Simulation summary

Zn4BeS5 in I-4 by HSE06 → calculated band gap 3.80 eV
ordered Ba$_{0.25}$Sr$_{0.75}$O in Pm-3m by HSE06 → calculated band gap 3.91 eV
forsterite (Mg$_2$SiO$_4$) in Pnma by HSE06 → calculated band gap 6.73 eV [expt.: band gap 8.7 eV (forsterite, 300 K, normal-incidence specular reflectance)]
CaCrO4 in I41/amd by HSE06 with spin-orbit coupling → calculated band gap 3.69 eV
rhombohedral AlBiO$_3$ by HSE06 → calculated band gap 4.07 eV
TlCa2IrO6 in C2/m by HSE06 → calculated band gap 1.89 eV
CaYCuAs2 in P63mc by r2SCAN → calculated band gap 0.00 eV
InB3O6 in C2 by r2SCANh → calculated band gap 5.12 eV
In$_2$Co$_2$Mn in Immm by r2SCAN → calculated band gap 0.00 eV
AcN in P63mc by r2SCAN+rVV10 → calculated band gap 0.24 eV
ZrSiO$_4$ in I4$_1$/amd by DD-RSH-CAM with spin-orbit coupling → calculated band gap 8.08 eV [expt.: band gap 6.5 eV (body-centred tetragonal, approximate)]
InSiS$_3$ in P-31m by HSE06 → calculated band gap 2.23 eV